First-principles data

crystal	case	method	remark	conduction band minimum below the vacuum level [eV]
Bi2Te3	sheet	r2SCAN	-	4.40
Sb2S3	two-dimensional structure	PBE	-	5.20
As4Se4BrClI2	two-dimensional structure, +1.5% uniaxial strain along the shortest lattice vector	PBEsol	doubtful: the k-points may have missed a band edge, or a crossing of bands	4.19
SnGeS2	two-dimensional structure	MS2	-	3.88
WSe2	two-dimensional structure, +2% equibiaxial in-plane strain	rSCAN	-	4.06
Ga2In2SeTe5	two-dimensional structure	PW91	doubtful	3.75
WTe2	two-dimensional structure, +0.75% equibiaxial in-plane strain	PBE+SOC	-	3.77
SnGeSe2	two-dimensional structure, +2% equibiaxial in-plane strain	PBEsol	doubtful	3.75
MoSSe	two-dimensional structure, +2% equibiaxial in-plane strain	rSCAN	doubtful	4.26
InBiNb2S4Se4	two-dimensional structure	PBE	-	5.27
CaCl2	two-dimensional structure, -1.5% in-plane uniaxial strain perpendicular to the shortest lattice vector	LDA	-	2.75
WMo3O12	two-dimensional structure, +0.5% in-plane uniaxial strain perpendicular to the shortest lattice vector	PBEsol	doubtful	8.00